Computed values

## rhombohedral Sm2SnSb in R-3m, #166, (10-17) face
r2SCAN results
work function: 3.57 eV

## ThPa2C2O3 in R3m
r2SCAN results
shear modulus: 80.2 GPa
Young's modulus: 211 GPa

## monoclinic Zr19Te20 in Pm, #6
r2SCAN results
volume: 24.9 Å³ per atom

## trigonal Mg2CdO3 in P-3m1, #164
DD-r²SCANH with spin-orbit coupling results
excess of the least direct gap over the band gap by DD-r2SCANH: 0.19 eV

## orthorhombic TaW3Ir4 in Pmm2, #25
r2SCAN results
density: 20.61 g/cm³
energy above competing phases: 88 meV/atom
cohesive energy: 7.91 eV/atom
states at Fermi level: 0.68 per eV per atom

## monoclinic Li2As7Te12 in C2/m, #12
r2SCAN results
volume: 27.7 Å³ per atom

## monoclinic HgSO3F2 in P21/c, #14, (100) face
r²SCAN+rVV10 results
semilocal ionisation energy: 8.40 eV
semilocal electron affinity: 6.24 eV

## SrLa2Bi3 in P-3m1
r²SCAN+rVV10 results
net magnetic moment: 0.00 μB per atom

## tetragonal Cu2BeTiTe4 in P-42m, #111
HSEsol results
volume: 25.0 Å³ per atom

## Ta2Si in I4/mcm, (101) surface
r2SCAN results
surface energy: 2.78 J/m²

## hexagonal PdSe in P63/mmc, #194, (11-21) face
r2SCAN results
surface energy: 0.48 J/m²

## monoclinic Cs6BaBi4Zr4O18 in P2/m, #10
r2SCAN results
shear modulus: 26 GPa
Young's modulus: 64 GPa

## HgZn6O7 in P21
r²SCAN+rVV10 results
bulk modulus: 137 GPa

## monoclinic Li59RhNb12O60 in P2/m, #10
r2SCAN results
volume: 9.7 Å³ per atom

## ZrZn2Al in P4/mmm, (111) surface
PBEsol results
work function: 3.97 eV

## monoclinic Sr2Bi2O2S3 in C2/m, #12
r2SCAN results
volume: 22.9 Å³ per atom